In$_{2}$Al$_{2}$N$_{3}$As [No. 35], under 4.5 GPa / MS2 / atomic volume 15 Å³ per atom
KRhS$_{2}$ [No. 164] / MACE-MPA-0 (machine-learned potential) / frequency of the lowest Γ-point optical mode (negative values denote imaginary frequencies) 78.88 cm-1
BeHg$_{4}$Se$_{5}$ [No. 82], under biaxial strain of -2% in the (001) plane / vdW-DF2 (remark: without LO-TO splitting) / highest Γ-point phonon frequency 377 cm-1
ordered SnS$_{0.25}$Se$_{1.75}$ [No. 156] / r2SCAN+rVV10 / atomic volume 26 Å³ per atom
Ca$_{4}$N$_{2}$ClI [No. 187], under 4 GPa / HSE06 / theoretical min. direct gap 3.570 eV
CdHg$_{3}$Zn$_{4}$Te$_{8}$ [No. 156] / PBEsol (remark: doubtful) / mean phonon thermal conductivity κ$_{ph}$ at a temperature of 300 K 1.610 W m⁻¹ K⁻¹ / κ$_{L}$ perpendicular to c at 300 K 1.868 W m⁻¹ K⁻¹ / lattice thermal conductivity κ$_{L}$ along c at 300 K 1.095 W m⁻¹ K⁻¹ / directionally averaged lattice thermal conductivity at 300 K without isotope scattering 1.629 W m⁻¹ K⁻¹
Sn$_{4}$PbSe$_{5}$ [No. 87] / PBEsol / atomic volume 27 Å³ per atom
Ba$_{3}$SiS$_{5}$ [No. 140] / mBEEF / hole eff. mass (directional harmonic avg.) 0.763 m0
xenon dibromide [No. 139] / SevenNet-0+D3(BJ) (machine-learned potential) (remark: doubtful: it relaxed to a cell whose proportions differ from the given one's by over 8%) / elastic modulus C$_{11}$ 17.66 GPa / elastic modulus C$_{12}$ 19.49 GPa / elastic modulus C$_{13}$ 5.92 GPa / elastic modulus C$_{33}$ 51.58 GPa / elastic modulus C$_{44}$ -0.73 GPa
lanthanum tantalate [No. 36], under biaxial strain of -1.2% in the (010) plane / HSE06+BSE (remark: doubtful) / binding energy E$_{b}$ of the lowest-energy direct exciton 0.424 eV / n at 589 nm including e–h interaction 2.242
Ca6Te2S3Se [C2] / r2SCAN (remark: without LO-TO splitting) / highest Γ-point phonon frequency 261 cm-1
Cd$_{3}$ZnSe$_{3}$Te [No. 8], +0.75% axial strain in the [100] direction / HSE06 / largest Te–ligand distance in the first coordination shell 2.811 Å / mean lateral strain ε$_{lat}$ -0.249 %
Hf$_{2}$NiAl [No. 25] / HSE06 / frequency of the lowest Γ-point optical mode (negative values denote imaginary frequencies) 53.10 cm-1
MnAl$_{2}$S$_{2}$Se$_{2}$ [No. 1] / r2SCAN (remark: without LO-TO splitting) / highest Γ-point phonon frequency 427 cm-1
WMoNiAl [No. 216] / EAM (force field) / frequency of the lowest Γ-point optical mode (negative values denote imaginary frequencies) 170.4 cm-1
RbScO$_{2}$ [No. 122] / N12 / formation energy -2.6 eV atom⁻¹
CaZnAg4 [F-43m] / MACE-MPA-0 (machine-learned potential) / compression modulus 59 GPa
Al4CO4 [Cmc21], +1% uniaxial strain along [010] / LMBJ / theoretical band gap E$_{g}$ 5.8 eV
Ta$_{2}$W$_{3}$V$_{4}$ [No. 164] / PBEsol (remark: without LO-TO splitting) / highest Γ-point phonon frequency 266 cm-1
Be$_{2}$AsN$_{3}$ [No. 36], under 10 GPa / PBEsol (remark: without LO-TO splitting) / highest Γ-point phonon frequency 868 cm-1
Cs$_{2}$RbRhCl$_{6}$ [No. 225], applied [110]–[001] shear of +3% / PET-OMAD-S+D3(BJ) (machine-learned potential) / ΔE vs. the undeformed cell 0.309 meV/atom / shear component of the stress tensor 0.119 GPa
Sr2Au [Fm-3m] / PET-OMAD-S (machine-learned potential) / atomic volume 36 Å³ per atom
LaAgCuGa3 [P-6m2] / PBEsol / formation energy -0.4 eV atom⁻¹
Bi$_{2}$ZrO$_{5}$ [No. 36] / HSE06 / theoretical band gap E$_{g}$ 3.7 eV
CsYIn$_{2}$I$_{4}$Br$_{2}$ [No. 1], -1% axial strain in the [001] direction / r2SCAN / frequency of the lowest Γ-point optical mode (negative values denote imaginary frequencies) 25.15 cm-1 / direction-averaged n(0) 1.963
PbZnS2 [Pmn21] / r2SCAN+SOC / theoretical min. direct gap 2.311 eV
Fe$_{2}$AlGe [No. 225] / WC / DOS within ~0.2 eV of E$_{F}$ 0.885 states/eV per atom / average Fermi velocity 2.998 10⁵ m/s / largest atomic spin magnetic moment 0.000 Bohr magnetons
BaPd2Si [R-3m] / SevenNet-l3i5 (machine-learned potential) / frequency of the lowest Γ-point optical mode (negative values denote imaginary frequencies) 52.49 cm-1
AgAl3As2Se2 [P-4m2] / PET-OMAD-S (machine-learned potential) (remark: without LO-TO splitting) / highest Γ-point phonon frequency 388 cm-1
Cd2HgSe3 [Cc], -0.75% biaxial strain in the (001) plane / Stillinger-Weber (force field) / ΔE vs. the undeformed cell 1.032 meV/atom / average in-plane stress (σ$_{xx}$ + σ$_{yy}$)/2 (tensile > 0) -0.802 GPa
Al$_{2}$PtPd [No. 123] / WC+SOC / theoretical band gap E$_{g}$ 0.0 eV
Ti$_{2}$CuAl$_{2}$ [No. 107] / PBEsol / atomic volume 15 Å³ per atom